We ran hybrid DFT (HSE06) on Si_Ga near the interface of the Si3N4-capped polar faces of GaN (Ga-face GaN(0001)/Si3N4, interface no. 1, 3.3 Å on the GaN side) (remark: one site in one model; shallow levels aren't counted) and found that its stable charge state across the GaN band gap is 1 e.
We ran r²SCAN+rVV10 on the band of the bend of OH bonded to Ru and Si (one mode per cell) at the reacting site after the step O-H* + RuCp2 → O-Ru(C5H5)* + CpH on SiO2(101) (α-cristobalite, 4.9 single silanols/nm²) (1.6 nm² supercell) (remark: the product may have lower forms) and found that its fraction of the band's vibrational character from the assigned motion is 78 %.
We ran harmonic transition-state theory on optB88-vdW//rev-vdW-DF2 on the elementary step MoO2Br2* → MoO2Br* + Br* on the Si termination of tetragonal MoSi2(112) at 7.3 nm⁻² H precoverage (1.24 nm² surface supercell) (remark: the same calculation in rev-vdW-DF2 missed its lab check on clean surfaces' barriers; the surface itself rearranges; the layer rearranges into a higher form than its reference, and a lower one may exist; the saddle has no imaginary mode on a rigid slab; may be too fast, as any rise to the separated fragments isn't counted) and found that its log10 of the forward rate coefficient in s⁻¹ at 200 °C is 3.8, its log10 of the forward rate coefficient in s⁻¹ at 300 °C is 5.3 and its log10 of the forward rate coefficient in s⁻¹ at 400 °C is 6.4.
We ran rev-vdW-DF2 on the band of the wag of CH2 bonded to C and Si (mixed with the rock of CH3 bonded to C; one mode per cell) at the reacting site after the step O-H* + Si(nPr)Cl3 → O-Si(nPr)Cl2* + HCl on hydroxylated (-111)-oriented monoclinic HfO2 surface with 2.3 × 10¹⁴ terminal and 2.3 × 10¹⁴ bridging OH per cm² (1.3 nm² supercell) (remark: not checked against measurements; the product may have lower forms) and found that its infrared band strength per cell for out-of-plane polarisation is 0.4 km/mol.
We ran HSE06 on r²SCAN geometries on a Ga atom (bonded to 4 O; 3.98 Å from the defect) at an O vacancy holding one H (charge +1; as H on metal; the missing O was bonded to 2 Ga and 2 Zn; nearest metals Ga at 2.2 Å, Zn at 2.4 Å, Ga at 2.4 Å, Zn at 2.6 Å and Ga at 3.5 Å) in amorphous Ga-Zn-O with Ga:Zn = 2:1 (remark: such values missed their lab check; a learned potential made the glass; the sign means little, as η is near 1) and found that its nuclear quadrupole coupling constant C_Q of ⁷¹Ga is 18.7 MHz.
We ran ωB97M-V//ωB97X-D3(BJ) on the gas-phase ion-pair formation e⁻ + LaPhCl2 → LaCl2⁺ + Ph⁻ + e⁻ (remark: not checked against measurements) and found that its minimum energy thermochemically required for the reaction at 0 K is 8.21 eV.
We ran HSE06 on r²SCAN geometries on an O atom (bonded to 4 In; 2.28 Å from the defect) at an O vacancy (charge +2; the missing O was bonded to 4 In; nearest metals In at 2.2 Å, In at 2.4 Å, In at 2.7 Å, In at 2.8 Å and In at 3.5 Å) in non-crystalline In–Ga–Zn oxide with [In]:[Ga]:[Zn] = 10:1:1 (remark: such values missed their lab check; a learned potential made the glass; the sign means little, as η is near 1) and found that its ¹⁷O quadrupole coupling constant (C_Q) is -1.81 MHz.
When Tc at the Si position in beta-silicon nitride (charge +2, spin 1/2, about Cs symmetry, nucleus: N with 2 Si at 1.78 to 1.81 Å and 1 Tc at 1.82 Å, 1.82 Å from the atom with the most spin, mean of 2 alike) is calculated with hybrid DFT (HSE06), the nitrogen-14 hyperfine interaction tensor eigenvalue closest to zero is -0.02 MHz, the ¹⁴N A-tensor eigenvalue of intermediate magnitude is -4.31 MHz, the principal ¹⁴N hyperfine coupling constant of largest magnitude is -7.59 MHz and the core polarisation term of the ¹⁴N isotropic HFCC is 0.57 MHz.
When an O atom (bonded to 1 In and 1 Ga; 2.71 Å from the defect) at interstitial H (charge +1; as a hydroxyl; nearest metals In at 2.5 Å, In at 2.7 Å, In at 2.9 Å, In at 3.0 Å and In at 3.1 Å) in amorphous In-Ga-O with In:Ga = 3:1 is calculated with DFT (r2SCAN) (remark: not checked against measurements; a learned potential made the glass; without the cell's charged background, about 0.2 eV higher per unit of positive charge; with the core hole its sign may differ), the O 1s binding energy shift without final-state effects, relative to the O average in the defect-free film is -0.37 eV and the initial-state oxygen 1s core-electron binding energy minus that of the same atom without the defect is 0.12 eV.
When an O atom (bonded to 3 In and 1 Zn; 3.20 Å from the defect) at interstitial H (charge -1; as H on metal; nearest metals In at 2.0 Å, In at 2.0 Å, Zn at 2.6 Å, Zn at 3.0 Å and Ga at 3.2 Å) in non-crystalline In–Ga–Zn oxide with [In]:[Ga]:[Zn] = 5:1:3 is calculated with DFT (r2SCAN) (remark: such values missed their lab check; a learned potential made the glass; usually not the lowest form at this charge), the ¹⁷O quadrupole coupling constant (C_Q) is -1.44 MHz and the EFG asymmetry parameter η is 0.69.
We ran DFT (r2SCAN) on O at the As position in zinc-blende aluminum arsenide (charge -1, Cs symmetry, local vibrational mode: the 7th highest of 8, mostly of atoms other than the defect's O, in a phonon gap) and found that its fraction of the mode's kinetic energy on one Al atom 1.98 Å from the defect O atom is 0.29, its fraction of the mode's kinetic energy on a nearby As atom (largest contribution among 3 such atoms) is 0.08, its KE(defect O)/KE(mode) is 0.06, its fraction of the mode's kinetic energy on a nearby As atom (2nd largest contribution among 3 such atoms) is 0.06, its fraction of the mode's kinetic energy on one Al atom 1.85 Å from the defect O atom is 0.03 and its modal KE fraction (nearby As, 3rd highest value of 3) is 0.03.
We ran DFT (PBEsol) on W substituting for Ni at the Σ5 (210)[001] symmetric tilt grain boundary in fluorite NiSi2 (one solute atom per 1.30 nm²) (remark: not checked against measurements; the cut leaves faces that lie above the crystal's plain ones) and found that its Rice-Wang strengthening energy per solute atom (positive = strengthening, negative = embrittling), solute in its most stable site on either fracture surface is 0.50 eV.